DFT results

Q: What does PET-MAD-S 1.6 (machine-learned potential) give for InHgTlCl6 [P312] (remark: without LO-TO splitting)?
A: The highest-frequency Γ mode without LO–TO splitting is 270 cm^-1.

Task: estimate the DFT-HSE06 result for Pd2Ta [Immm] (uniaxial [001] strain of -2.25%, laterally clamped) (remark: without LO-TO splitting).
Answer: highest-frequency Γ mode without LO–TO splitting 225 cm^-1

Task: estimate the PET-OMat-S (machine-learned potential) result for AgPdRhZr [Pmmm] (remark: without LO-TO splitting).
Answer: highest-frequency Γ mode without LO–TO splitting 202 cm^-1

Q: What does DFT-r2SCAN give for WSnO5 [Amm2] (at the lattice parameters of IrWO5) (remark: without LO-TO splitting)?
A: The highest-frequency Γ mode without LO–TO splitting is 1055 cm^-1.

Task: estimate the DFT-r2SCAN result for Hf2NbIrO8 [Cmm2] (remark: without LO-TO splitting).
Answer: highest-frequency Γ mode without LO–TO splitting 798 cm^-1

Task: estimate the DFT-PBEsol result for Zr2As [I4/mmm] (P = 16 GPa) (remark: without LO-TO splitting).
Answer: highest-frequency Γ mode without LO–TO splitting 305 cm^-1

Task: estimate the DFT-HSE06 result for GaInHf2 [P4/mmm] (remark: without LO-TO splitting).
Answer: highest-frequency Γ mode without LO–TO splitting 204 cm^-1

Q: What does DFT-HSE06 give for CaLi2SiSe4 [I-4] (remark: without LO-TO splitting)?
A: The highest-frequency Γ mode without LO–TO splitting is 419 cm^-1.

Task: estimate the DFT-r2SCAN result for Ba6SrCa2Zn3 [Cmm2] (+1.5% biaxial strain in the (001) plane) (remark: without LO-TO splitting).
Answer: highest-frequency Γ mode without LO–TO splitting 137 cm^-1

Q: What does MACE-MPA-0 (machine-learned potential) give for Au3Ni [P4/mmm] ((001) plane strained biaxially by -4.5%) (remark: without LO-TO splitting)?
A: The highest-frequency Γ mode without LO–TO splitting is 191 cm^-1.

Task: estimate the DFT-r2SCAN result for Al3PAsSb [C222] (-2% [010] uniaxial strain) (remark: without LO-TO splitting).
Answer: highest-frequency Γ mode without LO–TO splitting 405 cm^-1

Q: What does DFT-HSE06 give for ZrMnCoGe [F-43m] (+1.5% biaxial strain in the (001) plane) (remark: without LO-TO splitting)?
A: The highest-frequency Γ mode without LO–TO splitting is 278 cm^-1.